Computed values

Crystal, Case, Functional, Remark, Log10 of the uptake rate on bare Si over that on SiO2 (400 °C), Log10 of the uptake rate on bare Si over that on SiO2 (500 °C), Log10 of the uptake rate on bare Si over that on SiO2 (600 °C)
pristine p(2×2) Si(100) with tilted dimers versus an amorphous SiO2 surface with a coverage of 4.1 OH per nm², "initial uptake of GeCl4 with no inhibitor, precursor at 10 Pa", transition-state theory on optB88-vdW//r2SCAN+rVV10 (no better than guessing on published processes), "r2SCAN+rVV10 missed its lab check on sticking probabilities; first steps on ideal surfaces, not a film's selectivity; one patch of a glass that a learned potential made; the reference surface relaxed to a lower form; the slab has a lower form; this approach missed its lab check on selectivity; uptake on SiO2 may be too high; uptake on bare Si may be too low", 6.3, 5.7, 5.2